Simulation summary

With rev-vdW-DF2, we obtain for the band of the C-C stretch of CH2 bonded to two C (mixed with the bend of CH bonded to two C and Ir; rock of CH2 bonded to two C; the 3rd highest in wavenumber of 4 such; one mode per cell) at the reacting site after the step O-H* + Ir(EtCp)(cod) → O-Ir(cod)* + EtCpH (cod = 1,5-cyclooctadiene) on α-cristobalite SiO<sub>2</sub>(101) with a single-silanol density of 4.9 nm⁻² (cell area 1.6 nm²) (remark: such values missed their lab check in r2SCAN+rVV10; the product may have lower forms) a harmonic wavenumber of 867 cm-1. With PBEsol, we obtain for the band of the scissor of CH2 bonded to C and Zn (one mode per cell) at the reacting site after the step ZnEt2 → ZnEt* + Et* on bare Mo(110) (1.1 nm² cell) (remark: such values missed their lab check in r2SCAN+rVV10; the product may have lower forms) a harmonic wavenumber of 1374 cm-1. With rev-vdW-DF2, we obtain for the band of the Si-H stretch of SiH3 bonded to O (the 2nd highest in wavenumber of 3 such; one mode per cell) at the reacting site after the step O-H* + SiH3(NiPr2) → O-SiH3* + HNiPr2 on amorphous InGaZnO4 with 6.9 OH per nm² (1.2 nm² cell) (remark: such values missed their lab check in r2SCAN+rVV10; one small patch, and a learned potential made the glass; the product may have lower forms) a harmonic wavenumber of 2105 cm-1. With r²SCAN+rVV10, we obtain for a gain peak (mostly the C-H stretch of CH2 bonded to C and Ga) in the infrared difference spectrum (after less before, reacting groups only, field normal to the surface, 20 cm-1 line width) of the step O-H* + GaEt3 → O-GaEt2* + C2H6 on hydroxylated monoclinic HfO2(-111), with 2.3 terminal OH and 2.3 bridging OH per nm² (1.3 nm² cell) (remark: such values missed their lab check in r2SCAN+rVV10; the product may have lower forms) a harmonic wavenumber of 2940 cm-1. Calculations on a magnesium–silicon defect pair (Mg<sub>Ga</sub>–Si<sub>Ga</sub>) in GaN (charge 0, C1 symmetry, local vibrational mode: the 2nd highest of 9, mainly a stretch of N-Si) with r2SCAN (remark: may lie within the host's longitudinal optical band) yield a harmonic wavenumber of 774 cm-1, a harmonic wavenumber (³⁰Si in place of ²⁸Si at the defect's Si) of 771 cm-1 and a harmonic wavenumber (¹⁵N in place of ¹⁴N at an N 1.78 Å from the defect's Si) of 760 cm-1. With PBEsol, we obtain for the band of the Al-F stretch of F bonded to two Al (one mode per cell) at the reacting site after the step MoF6 → MoF5* + F* on clean Al(111) (cell area 1.1 nm²) (remark: such values missed their lab check in r2SCAN+rVV10; the product may have lower forms) a harmonic wavenumber of 467 cm-1. Calculations on the band of the rock of CH3 bonded to O (4 modes per cell) at the reacting site after the step N-H* + SiPh(OMe)3 → N-SiPh(OMe)2* + MeOH on (0001)-oriented β-Si<sub>3</sub>N<sub>4</sub> with 6.0 NH<sub>2</sub> and 6.0 NH surface species per nm² (cell area 1.5 nm²) with r²SCAN+rVV10 (remark: such values missed their lab check in r2SCAN+rVV10; the product may have lower forms) yield a harmonic wavenumber (intensity-weighted mean) of 1198 cm-1 and a harmonic wavenumber with D in place of H of 930 cm-1. Calculations on C on As's site next to a vacancy of As in zinc-blende GaAs (space group F-43m) (charge +2, Cs symmetry, local vibrational mode: the highest of 3, mainly a stretch of Ga-C) with HSE06 at r²SCAN's lattice yield a harmonic wavenumber (64-site cell, one k-point) of 650 cm-1. Calculations on the band of the bend of OH bonded to Al (one mode per cell) on hydroxylated α-Al<sub>2</sub>O<sub>3</sub>(0001) (5.1 terminal OH/nm², 5.1 bridging OH/nm²) (cell area 1.4 nm²) with rev-vdW-DF2 (remark: such values missed their lab check in r2SCAN+rVV10) yield a harmonic wavenumber of 672 cm-1. Calculations on the band of the C-C stretch of CH bonded to two C and two Ru (mixed with the bend of CH bonded to two C and Ru; the higher in wavenumber of 2 such; one mode per cell) at the reacting site after the step RuCp2 → C10H9Ru* + H* (RuCp2 dissociates at a C-H bond of a ring) on clean Ru(0001) (cell area 1.0 nm²) with PBEsol (remark: such values missed their lab check in r2SCAN+rVV10; the product may have lower forms) yield a harmonic wavenumber of 972 cm-1. Calculations on the band of the rock of CH3 bonded to N (the higher in wavenumber of 2 such; 3 modes per cell) at the reacting site after the step O-H* + Hf(NMe2)4 → O-Hf(NMe2)3* + HNMe2 on 4H-SiC(0001) with one Si–OH bond at every outermost Si atom (cell area 1.0 nm²) with rev-vdW-DF2 (remark: an idealized termination; the product may have lower forms) yield a harmonic wavenumber (intensity-weighted mean) of 1230 cm-1. Calculations on a silicon–yttrium defect pair (Si<sub>Zr</sub>–Y<sub>Zr</sub>) in monoclinic ZrO<sub>2</sub> (space group P2<sub>1</sub>/c, monoclinic) (charge -1, C1 symmetry, local vibrational mode: the 3rd highest of 3, mainly a stretch of O-Si) with PBEsol at r²SCAN's lattice (remark: its lab check passed, but had no case like this; may lie within the host's longitudinal optical band) yield a harmonic wavenumber of 823 cm-1. With rev-vdW-DF2, we obtain for the band of the bend of SiH bonded to Ge and two Si (2 modes per cell) at the reacting site after the step BH3(g) → BH2* + H* (at two bonded surface atoms (bare Ge and bare Ge)) on otherwise H-saturated Si(110) surface (cell area 1.3 nm²) (remark: the product may have lower forms) a harmonic wavenumber (intensity-weighted mean) of 606 cm-1.